Calculated properties

| crystal | space group | theory | remark | result | lab value |
|---|---|---|---|---|---|
| Cr1 O6 V3 | P1, #1 | r2SCAN+U | the magnetic order is undecided | largest atom-resolved magnetic moment 2.38 μB; saturation magnetisation μ_0M_s 0.00 T | - |
| Mn1 N3 Sr3 | P63/m, #176 | r2SCAN | - | largest atom-resolved magnetic moment 1.29 μB; saturation magnetisation μ_0M_s 0.18 T; magnitude of the spin polarisation of the Fermi-level density of states 99 %; energy of the lowest non-ferromagnetic order relative to the ferromagnetic state 16 meV per magnetic atom | - |
| Mn5Al | P2/m | r2SCAN | - | largest atom-resolved magnetic moment 3.78 μB; saturation magnetisation μ_0M_s 0.00 T; magnitude of the spin polarisation of the Fermi-level density of states 0.00 %; energy of the lowest non-ferromagnetic order relative to the ferromagnetic state -184 meV per magnetic atom | - |
| CaFe2O4-type BaGd2O4 | - | HSE06 | - | largest atom-resolved magnetic moment 6.87 μB; saturation magnetisation μ_0M_s 0.00 T; energy of the lowest non-ferromagnetic order relative to the ferromagnetic state -2 meV per magnetic atom | - |
| Ba1 Cu2 O8 V2 | I-42d, #122 | r2SCAN+U | - | largest atom-resolved magnetic moment 0.66 μB; saturation magnetisation μ_0M_s 0.00 T; energy of the lowest non-ferromagnetic order relative to the ferromagnetic state -21 meV per magnetic atom | - |
| VO | Pmmn | r2SCAN | - | largest atom-resolved magnetic moment 2.05 μB; saturation magnetisation μ_0M_s 0.00 T; energy of the lowest non-ferromagnetic order relative to the ferromagnetic state -455.4 meV per magnetic atom | - |
| TlTcO3 | Pm-3m | r2SCAN | - | largest atom-resolved magnetic moment 0.88 μB; saturation magnetisation μ_0M_s 0.00 T; magnitude of the spin polarisation of the Fermi-level density of states 0.00 %; energy of the lowest non-ferromagnetic order relative to the ferromagnetic state -59 meV per magnetic atom | - |
| C1 La2 Mn2 Si2 | C2/m, #12 | r2SCAN | - | largest atom-resolved magnetic moment 2.44 μB; saturation magnetisation μ_0M_s 0.00 T; magnitude of the spin polarisation of the Fermi-level density of states 0.00 %; energy of the lowest non-ferromagnetic order relative to the ferromagnetic state -143 meV per magnetic atom | - |
| O4 Ru1 Y1 | Pc, #7 | r2SCAN | - | largest atom-resolved magnetic moment 1.33 μB; saturation magnetisation μ_0M_s 0.00 T; energy of the lowest non-ferromagnetic order relative to the ferromagnetic state -129 meV per magnetic atom | - |
| NaCu3Ru4O12 | Im-3 | r2SCAN | - | largest atom-resolved magnetic moment 1.05 μB; saturation magnetisation μ_0M_s 0.35 T; magnitude of the spin polarisation of the Fermi-level density of states 100 % | - |
| La2CoC | Immm | r2SCAN+rVV10 | - | largest atom-resolved magnetic moment 0.45 μB; saturation magnetisation μ_0M_s 0.00 T; magnitude of the spin polarisation of the Fermi-level density of states 0.00 %; energy of the lowest non-ferromagnetic order relative to the ferromagnetic state -47 meV per magnetic atom | - |
| tetragonal MnV2O4 | I41/a, #88 | r2SCAN+U | - | largest atom-resolved magnetic moment 4.02 μB; saturation magnetisation μ_0M_s 0.15 T; energy of the lowest non-ferromagnetic order relative to the ferromagnetic state -27 meV per magnetic atom | MnV2O4 (spinel, Fd-3m): saturation moment per atom = 0.3 μB (4.2 K) |
| Al5 Co6 Nb1 | Cmmm, #65 | r2SCAN | - | largest atom-resolved magnetic moment 0.91 μB; saturation magnetisation μ_0M_s 0.00 T; magnitude of the spin polarisation of the Fermi-level density of states 0.00 %; energy of the lowest non-ferromagnetic order relative to the ferromagnetic state -13 meV per magnetic atom | - |
| Ga3 Ni1 Y4 | Pmm2, #25 | r2SCAN | - | largest atom-resolved magnetic moment 0.11 μB; saturation magnetisation μ_0M_s 0.02 T; magnitude of the spin polarisation of the Fermi-level density of states 1 %; energy of the lowest non-ferromagnetic order relative to the ferromagnetic state 6 meV per magnetic atom | - |
| Hf3 N4 U1 | R-3m, #166 | r2SCAN | the magnetic order is undecided | largest atom-resolved magnetic moment 1.59 μB; saturation magnetisation μ_0M_s 0.24 T; magnitude of the spin polarisation of the Fermi-level density of states 19 %; energy of the lowest non-ferromagnetic order relative to the ferromagnetic state 0.0 meV per magnetic atom | - |
| Mg24CdZn4Ni3O32 | I4/mmm | r2SCAN+U | the magnetic order is undecided | largest atom-resolved magnetic moment 1.65 μB; saturation magnetisation μ_0M_s 0.04 T; energy of the lowest non-ferromagnetic order relative to the ferromagnetic state -65 meV per magnetic atom | - |
| F48 Ge7 Sn8 V1 | Fmmm, #69 | r2SCAN0 | the magnetic order is undecided | largest atom-resolved magnetic moment 0.77 μB; saturation magnetisation μ_0M_s 0.01 T | - |
| monoclinic perovskite BiMnO3 | C2/c, #15 | r2SCAN+U | - | largest atom-resolved magnetic moment 3.42 μB; saturation magnetisation μ_0M_s 0.75 T; energy of the lowest non-ferromagnetic order relative to the ferromagnetic state 29 meV per magnetic atom | saturation moment per atom = 0.72 μB (monoclinic perovskite); BiMnO3 (monoclinic perovskite, C2): ordered moment = 3.2 μB (for Mn, 20 K, neutron powder diffraction) |
| K1 S8 Ti4 | R-3m, #166 | r2SCAN | the magnetic order is undecided | largest atom-resolved magnetic moment 0.14 μB; saturation magnetisation μ_0M_s 0.02 T; magnitude of the spin polarisation of the Fermi-level density of states 11 % | - |
| Ag1 Nb4 S8 | R3m, #160 | r2SCAN+rVV10 | the magnetic order is undecided | largest atom-resolved magnetic moment 0.46 μB; saturation magnetisation μ_0M_s 0.09 T; magnitude of the spin polarisation of the Fermi-level density of states 39 %; energy of the lowest non-ferromagnetic order relative to the ferromagnetic state 0.0 meV per magnetic atom | - |
| Ni1 U1 | I213, #199 | r2SCAN | - | largest atom-resolved magnetic moment 0.82 μB; saturation magnetisation μ_0M_s 0.40 T; magnitude of the spin polarisation of the Fermi-level density of states 58 %; energy of the lowest non-ferromagnetic order relative to the ferromagnetic state 11 meV per magnetic atom | - |
| Eu1 Mn7 O12 | Im-3, #204 | r2SCAN | the magnetic order is undecided | largest atom-resolved magnetic moment 6.44 μB; saturation magnetisation μ_0M_s 1.19 T; magnitude of the spin polarisation of the Fermi-level density of states 63 %; energy of the lowest non-ferromagnetic order relative to the ferromagnetic state -5 meV per magnetic atom | - |
| Fe5Ge2 | R-3m | r2SCAN | - | largest atom-resolved magnetic moment 2.83 μB; saturation magnetisation μ_0M_s 1.66 T; magnitude of the spin polarisation of the Fermi-level density of states 13 %; energy of the lowest non-ferromagnetic order relative to the ferromagnetic state 94 meV per magnetic atom | - |
| O48 Sb1 Sr7 W16 | P1, #1 | HSE06 | the magnetic order is undecided | largest atom-resolved magnetic moment 0.39 μB; saturation magnetisation μ_0M_s 0.01 T | - |
| CuFeO3 | R-3 | r2SCAN+U+rVV10 | - | largest atom-resolved magnetic moment 3.81 μB; saturation magnetisation μ_0M_s 0.72 T; energy of the lowest non-ferromagnetic order relative to the ferromagnetic state -264 meV per magnetic atom | - |
| Co2P2O7 | P21/c | HSE06 | - | largest atom-resolved magnetic moment 2.62 μB; saturation magnetisation μ_0M_s 0.00 T; energy of the lowest non-ferromagnetic order relative to the ferromagnetic state -3 meV per magnetic atom | - |
| In18 Mo2 O36 Re1 | P-3, #147 | r2SCAN | the magnetic order is undecided | largest atom-resolved magnetic moment 0.42 μB; saturation magnetisation μ_0M_s 0.02 T; energy of the lowest non-ferromagnetic order relative to the ferromagnetic state 0.0 meV per magnetic atom | - |
| Fe1 Ge1 Ta1 | P-62m, #189 | r2SCAN | - | largest atom-resolved magnetic moment 2.28 μB; saturation magnetisation μ_0M_s 0.00 T; magnitude of the spin polarisation of the Fermi-level density of states 0.00 %; energy of the lowest non-ferromagnetic order relative to the ferromagnetic state -102 meV per magnetic atom | - |
| La3 O10 Re2 | C2/m, #12 | r2SCAN | - | largest atom-resolved magnetic moment 0.16 μB; saturation magnetisation μ_0M_s 0.00 T; energy of the lowest non-ferromagnetic order relative to the ferromagnetic state -4 meV per magnetic atom | - |
| β-Ni2As2O7 | - | r2SCAN | - | largest atom-resolved magnetic moment 1.68 μB; saturation magnetisation μ_0M_s 0.00 T; energy of the lowest non-ferromagnetic order relative to the ferromagnetic state -23 meV per magnetic atom | - |
| Li1 Pd7 | Fm-3m, #225 | r2SCAN | the magnetic order is undecided | largest atom-resolved magnetic moment 0.25 μB; saturation magnetisation μ_0M_s 0.16 T; magnitude of the spin polarisation of the Fermi-level density of states 21 %; energy of the lowest non-ferromagnetic order relative to the ferromagnetic state 2 meV per magnetic atom | - |
| Fe1 Ga2 Se4 | I-4, #82 | r2SCAN | - | largest atom-resolved magnetic moment 3.35 μB; saturation magnetisation μ_0M_s 0.00 T; energy of the lowest non-ferromagnetic order relative to the ferromagnetic state -5 meV per magnetic atom | - |